Calculated properties

Calculations on SrTiV2O8 (space group P-3m1) with HSE06 yield a calculated lowest direct band-gap energy E$_{dir}$ of 3.733 eV.

With HSE06+D3, we obtain for C$_{2}$N$_{2}$O$_{6}$Se$_{2}$ (space group C2/c) (in the C$_{2}$N$_{2}$O$_{6}$S$_{2}$ lattice) a calculated lowest direct band-gap energy E$_{dir}$ of 5.132 eV.

With optB86b-vdW, we obtain for C$_{2}$As$_{2}$F$_{12}$N$_{2}$Te$_{4}$ (space group P2$_{1}$/c) (at 0.5 GPa) a calculated lowest direct band-gap energy E$_{dir}$ of 1.626 eV.

Calculations on KCO2H (space group Cmcm) with mBJ yield a calculated lowest direct band-gap energy E$_{dir}$ of 6.644 eV.

Calculations on AgBC$_{4}$N$_{4}$ (space group P$\bar{4}$3m) (+1.6% [001] uniaxial strain, lateral dimensions fixed) with LDA yield a calculated lowest direct band-gap energy E$_{dir}$ of 4.465 eV.

With HSE06, we obtain for Sn3Ge2SiN8 (space group R3m) a calculated lowest direct band-gap energy E$_{dir}$ of 1.953 eV.

Calculations on Cu$_{2}$CaGeS$_{2}$Te$_{2}$ (space group P1) with PBEsol yield a calculated lowest direct band-gap energy E$_{dir}$ of 0.846 eV.

Calculations on ZnAl2Se2S2 (space group P-4) with SCAN0 yield a calculated lowest direct band-gap energy E$_{dir}$ of 4.607 eV.

Calculations on BaCu$_{2}$O$_{2}$ (space group I4$_{1}$/amd) (under uniaxial strain of +3% in the [001] direction) with HSE06 yield a calculated lowest direct band-gap energy E$_{dir}$ of 2.999 eV, a total energy per atom referenced to zero strain of 4.052 meV/atom and an axial stress under uniaxial loading (tensile positive) of 2.133 GPa.

With r2SCAN, we obtain for SnGe2SiO8 (space group Cmmm) a calculated lowest direct band-gap energy E$_{dir}$ of 2.624 eV.

Calculations on Hg$_{2}$Mg$_{2}$SSe$_{3}$ (space group P3m1) with r2SCAN yield a calculated lowest direct band-gap energy E$_{dir}$ of 0.713 eV.

Calculations on AgBGeSe$_{4}$ (space group I$\bar{4}$) with SCAN yield a calculated lowest direct band-gap energy E$_{dir}$ of 1.816 eV.